Computed values

## Si [Fd-3m], ordered alloy with arsenic at a site fraction x = 1/8 on the silicon sublattice, neutral Si$_7$As supercell, space group P-43m
r²SCAN results
mean lattice parameter ⟨a⟩ (host-cell basis): 5.456 Å
solute-induced change in volume ΔV per atom of arsenic, referenced to the pure matrix: 1.4 Å³

## GaAs [F-43m], ordered alloy with antimony at a site fraction x = 1/4 on the arsenic sublattice, neutral Ga$_4$As$_3$Sb supercell, space group P-43m
RPBE results
mean lattice parameter ⟨a⟩ (host-cell basis): 5.930 Å

## AlN [P6$_3$mc], ordered alloy with gallium at a site fraction x = 1/2 on the aluminum sublattice, B4 parent lattice, cell formula AlGaN$_2$, cell symmetry P3m1, total charge 0, layered ordering with complete (0001) planes of Ga
GGA-PBEsol results
mean lattice parameter ⟨a⟩ (host-cell basis): 3.148 Å
average c-axis length normalized to the host unit cell: 5.100 Å